DFT results

crystal  symmetry  functional  result
MgZnIn14  P4/mmm  DFT (r2SCAN)  resistivity times mean free path along worst axis 11.1 ×10⁻¹⁶ Ω m²
MgZnV2O6  Cm  r²SCAN+U  calculated band gap 1.53 eV
Ru5Ga6  Immm  DFT (r2SCAN)  absorption of a small sphere in water (400 to 700 nm) 19 μm²/μm³; absorption of a small sphere in water (700 to 1350 nm) 6.0 μm²/μm³
VW4O12  Fmmm  hybrid DFT (HSE06)  calculated band gap 0.00 eV
Hf2VAl  P4/mmm  DFT (r2SCAN)  elastic constant (C11) 168 GPa; elastic constant (C12) 108 GPa; elastic constant (C13) 94.1 GPa; elastic constant (C33) 169 GPa; elastic constant (C44) 90.0 GPa; elastic constant (C66) 88.0 GPa
Cu3TeS  P21/m  r²SCAN+rVV10  nearest neighbours (Cu–S) 2.23 Å; nearest neighbours (Cu–Te) 2.57 Å
LaAmN2  R-3m  DFT (r2SCAN)  volume 16.9 Å³/atom
Rb2RhAgH6  P-3m1  DFT (r2SCAN)  field gradient Vzz (Rb) 5.39 ×10²¹ V/m²; field gradient's asymmetry (Rb) 0.00; quadrupole coupling size (Rb) 17.4 MHz; highest NQR line (Rb) 8.70 MHz; field gradient Vzz (Rh) 3.30 ×10²¹ V/m²; field gradient's asymmetry (Rh) 0.00